Calculations on F₂N₂O₄Xe (P-1) with rev-vdW-DF2 yield a D_calc of 2.95 g/cm^3 and an energy relative to the most stable decomposition products of 87 meV/atom.
Calculations on ordered Mg₁.₅Hg₀.₅Au (P4/mmm) with r²SCAN, for the best-conducting or the mean polarisation yield an energy of the first plasmon for the polarisation of highest conductivity or averaged over polarisations of 7.85 eV.
Calculations on HfPPt₅ (P4/mmm) with DFT-r2SCAN yield an attenuation length at a wavelength of 30.4 nm from time-dependent DFT of 8.3 nm, an attenuation length at a wavelength of 58.4 nm from time-dependent DFT of 5.7 nm, a TDDFT reflectance at 30.4 nm of 3.3 % and a TDDFT reflectance at 58.4 nm of 19.7 %.
Calculations on Cu2SiS3 (Cmc21) with strained cells' levels (r²SCAN, without spin-orbit coupling) yield a hole deformation potential of 1.8 eV.
Experimentally, Bi2Te3 (R-3m) has an electronic permittivity of 50 (along c). Calculations on rhombohedral bismuth telluride (R-3m) with DFT-r2SCAN yield an ε_∞ (r2SCAN) of 20.32.
Calculations on lapieite (CuNiS₃Sb) with r²SCAN+rVV10 yield a net spin moment of 0.00 μ_B/atom.
With r²SCAN+rVV10, we obtain for chalcopyrite BeSb₂Si (I-42d) a phonon thermal conductivity κ_ph in the direction where it is highest, from the Boltzmann equation with r2SCAN at 300 K of 82.06 W/(m·K).
Calculations on MgRh2S4 (Fd-3m) with DFT-HSE06 yield a calculated E_g^dir of 2.24 eV and a calculated band gap including spin-orbit coupling of 2.17 eV.
Calculations on the (1 1 0) facet of BCaN₃Sr₂ (P4/mmm) with DFT-r2SCAN yield an ionization potential (IP) of 2.61 eV.
With DFT-r2SCAN, we obtain for AlC₄Sc₃ (Immm) an E_form of -0.57 eV atom⁻¹.
Calculations on Ge3As2P (C2/m) with AMSET without the carriers' screening of phonons (r²SCAN's bands fitted to HSE06's, with spin-orbit coupling) yield a thermoelectric power from AMSET for 10¹⁹ electrons/cm³ at 600 K of -400 uV/K, a Fröhlich scattering rate for electrons in the pristine material at 600 K of 13.7 per ps, a relative contribution of polar optical phonons to electron scattering in the pure crystal at 600 K of 59 % and a σ (AMSET, n_e = 10¹⁹ cm⁻³, T = 600 K) of 164 S/cm.
Calculations on rock-salt ScSe (Fm-3m) with DFT-r2SCAN yield a shear modulus G of 45 GPa and a Young's modulus of 116 GPa.
With DFT-HSE06, we obtain for As₂Ba₂Ge (P2₁/c) a calculated band gap of 0.92 eV.
With r²SCAN with the gap of HSE06, with independent particles, we obtain for Ba₈O₂₄Sb₄Zr₃ (I4/mmm) a n_max at 633 nm of 2.00.
Calculations on MnPdO4 (I41md) with DFT-r2SCAN yield an average volume per atom of 9.9 Å³/atom.
Calculations on AgAlGeTe₄ (I-4) with r²SCAN+rVV10 yield a shear modulus G of 18 GPa and a Young's modulus of 46 GPa.